First-principles data

Formula; Space group; Case; Theory; Calculated smallest direct gap [eV]
strontium tungstate; I41/a; on the lattice of BaWO4; rev-vdW-DF2; 4.469
AlCu2GaSe4; I-4; on the lattice of Cu2GaAlS4; r²SCAN; 1.841
AsCoO4; C2/m; -; B1WC; 3.699
Mg2Zn3S2Te3; R3m; -; r2SCANh+SOC; 1.391